DFT results

rhombohedral perovskite lanthanum aluminum oxide, $\mathrm{W_{i}}$ defect
functional: HSE06
remark: a lower state may be missing; spin-orbit coupling matters here, and is left out; less sure for a partly filled d or f shell; r2SCAN misplaces the host's 4f levels; the host's gap may be too narrow; this method missed its lab check
(+1/+2) level relative to the valence band maximum: 3.61 eV
(+1/+2) level's depth below the conduction band minimum: 1.87 eV
(0/+1) level relative to the valence band maximum: 4.24 eV
(0/+1) level's depth below the conduction band minimum: 1.24 eV
(-1/0) level relative to the valence band maximum: 4.69 eV
(-1/0) level's depth below the conduction band minimum: 0.79 eV

V_Si near the SiO$_{2}$/4H-SiC(1$\bar{1}$00) interface, at a depth of 2.1 Å in the 4H-SiC from interface 2, site bound to 4 C
functional: HSE06
remark: one site in one model; the defect moves or rebonds away from this site
spin-only total magnetic moment of the supercell, charge state +2: 0.00 Bohr magnetons
shortest C···C separation across the vacancy, charge state +2: 1.48 Å

antiferrodistortive strontium titanium oxide, $\mathrm{Au_{Ti}}$ defect, charge 0, spin 1/2, about C1 symmetry, nucleus: O with 1 Ti at 1.83 Å, 1 Au at 2.15 Å and 3 Sr at 2.56 to 2.80 Å, 2.15 Å from the atom with the most spin
functional: DD-PBE0 on HSE06 geometries
remark: this charge is never the stable one; some of the distortion may be the host's own
isotropic hyperfine parameter a for ¹⁷O: -110 MHz
¹⁷O anisotropic HFCC A$_{aniso}$ (A∥ = A$_{iso}$ + 2A_aniso): -27.4 MHz
electric quadrupole interaction constant eQV_zz/h of O-17: -4.13 MHz
N↑ − N↓ in the atom's Voronoi cell: 0.170 electrons

hydroxylated wurtzite ZnO(0001) (5.6 bridging OH/nm²), C atom (bonded to 3 H and C; C-C 1.53 Å) of intact adsorbed acetylacetone (enol), adsorbate coverage of 0.92 per nm²
functional: HSE06 ΔSCF on r2SCAN+rVV10 geometries
remark: the slab has an unscreened polarization field; the slab's own field lowers the top's lines by roughly 0.2 eV against the substrate's; at best metastable, as a reacted form is lower; a bond of the surface opens
C 1s core ionization energy (relative to the vacuum level of the surface with no adsorbate, calibrated using one experimental peak): 288.08 eV

bare CoSi$_{2}$(111) slab whose topmost trilayer is Si–Co–Si, Ti atom (bonded to 4 Br, and to Co and 3 Si of the surface) of intact adsorbed TiBr4, adsorbate coverage of 0.91 per nm²
functional: r2SCAN ΔSCF on r2SCAN+rVV10 geometries
remark: its lab check passed, but had no case like this; partly dissociated, with a bond stretched by over 18%; its calibration, in a metal, may not carry over; at best metastable, as a reacted form is lower; less sure for a transition metal in a compound
BE(Ti 2p3/2) relative to the Fermi edge with single-line experimental calibration: 455.08 eV

Al$_{3}$Ni$_{2}$ in P$\bar{3}$m1, vacancy-assisted W migration, substituting for Ni, as a complex with a vacant Ni site
functional: RPBE on r2SCAN geometries
remark: the same calculation in r2SCAN missed its lab check; an upper bound
activation energy for diffusion with a frozen-in vacancy concentration: 1.48 eV

Re atom dissolved interstitially in amorphous Ru$_{50}$Ti$_{50}$, atom relaxed after insertion at the largest voids, unweighted mean over sites
functional: r²SCAN
remark: a learned potential made the glass
Bader partial charge of rhenium at rest, not at the saddle point: -0.90 e
QTAIM atomic volume of Re at the equilibrium position: 19.9 Å3
local moment on the Re atom at its resting site: 0 Bohr magnetons
distance from Re to its nearest neighbor at rest: 2.41 Å

clean Al(111), band of the antisymmetric C-H stretch of CH3 bonded to Si (the lower in wavenumber of 2 such; 4 modes per cell) at the reacting site after the step SiMe3(NMe2) → SiMe3* + NMe2*, 1.1 nm² per periodic cell
functional: PBEsol
remark: the product may have lower forms
mean internuclear distance r of the bonds taking part in the stretch: 1.105 Å

Al(C2H5)2(hfac) adsorbed on Al/Cu-terminated η2-CuAl(001) (axes b < c < a), hfac: hexafluoroacetylacetonate
functional: rev-vdW-DF2
remark: this method missed its lab check
chemisorption or physisorption energy (negative if bound): -2.87 eV
formation energy relative to Al(s), CH$_{4}$(g), H$_{2}$O(g), HF(g) and H$_{2}$(g): 7.85 eV

amorphous 1:3:6 indium-gallium-zinc oxide, Zn atom (bonded to 4 O; 3.73 Å from the defect) (the higher in coupling of 2 such) at an O vacancy (charge 0; the missing O was bonded to 1 In, 1 Ga and 2 Zn; nearest metals Zn at 1.6 Å, Zn at 1.7 Å, In at 2.2 Å, Ga at 2.4 Å and Zn at 2.8 Å)
functional: r²SCAN
remark: such values missed their lab check; a learned potential made the glass
⁶⁷Zn quadrupolar coupling constant C_Q: 21.1 MHz
electric field gradient asymmetry parameter: 0.44

a-Ga-Zn-O (cation ratio Ga:Zn = 1:2), Ga atom (neighbours O at 1.84, 1.86 and 1.87 Å; H at 1.66 Å; nearest metal Zn at 2.71 Å; 1.66 Å from the defect) at an O vacancy holding one H (charge +1; as H on metal; the missing O was bonded to 1 Ga and 2 Zn; nearest metals Ga at 1.7 Å, Zn at 1.9 Å, Zn at 3.3 Å, Zn at 3.3 Å and Ga at 3.3 Å)
functional: LAK on r2SCAN geometries
remark: such values missed their lab check; a learned potential made the glass
⁷¹Ga quadrupolar coupling constant C_Q: -16.4 MHz
electric field gradient asymmetry parameter: 0.82

diamond cubic Si in Fd-3m, Te on Si's site next to interstitial F, charge 0, spin 1/2, about C3v symmetry, nucleus: Si with 4 Si at 2.36 Å, 4.49 Å from the atom with the most spin, mean of 3 alike
functional: HSE06
remark: the cell is far too small for this state; sensitive to the k-mesh
N↑ − N↓ in the atom's Voronoi cell: 0.004 electrons
l = 0 projected spin population in the atom's PAW sphere: 0.003 electrons

bond scission in SiH$_{2}$I$_{2}$* yielding SiHI$_{2}$* + H* on Si-terminated NiSi$_{2}$(111) after adsorption of an additional 15.6 Si atoms nm⁻², slab cell with a surface area of 1.15 nm²
functional: harmonic transition-state theory on RPBE//rev-vdW-DF2
remark: a lower path, on which other bonds change too, may exist; only an estimate, as no saddle converged; the reactant is unbound in this method, so this means little
base-10 logarithm of the forward reaction rate constant in s⁻¹ at 200 °C: 4.9
base-10 logarithm of the forward reaction rate constant in s⁻¹ at 300 °C: 6.1
base-10 logarithm of the forward reaction rate constant in s⁻¹ at 400 °C: 6.9

Ir(hfac)(CO)* dissociation to Ir(CO)* + hfac* on the (100) facet of iridium, hfac: hexafluoroacetylacetonate
functional: rev-vdW-DF2
remark: this method missed its lab check; a bond is so stretched that an adsorbate may be little more than its pieces; the barrier may be too low, as DFT didn't follow the whole path
energy barrier for the surface reaction from the adsorbed initial state: 0.68 eV

Te-substituted Si$_{3}$Ge (P-4m2, 1.56% of Ge atoms replaced, dopant density 1.9×10²⁰ cm⁻³), neutral dopants arranged periodically in an ordered alloy, fixed undoped r2SCAN cell, without spin-orbit interaction
functional: TASK on r2SCAN geometries
remark: not checked against measurements; its carriers are neither clearly free nor bound
change in VBM energy due to doping, with the host atom cores as reference: -0.019 eV
VBM spectral weight: 98 %
atom-projected weight of Te at the valence band edge E$_{V}$: 0.4 %

aqueous oxidation of the Si-H bond of SiH2(CH3)-H (a cluster model of hydrogen-rich SiC or SiCO) by H2O2, one-step oxidation, [etchant] = 1 M, 3 extra explicit H2O
functional: ωB97M-V/C-PCM//B3LYP-D4
remark: this method missed its lab check; the change with temperature is unreliable
decadic logarithm of the Eyring–Polanyi rate per bond in s⁻¹ at 80 °C with etchant at 1 mol dm⁻³: -10.1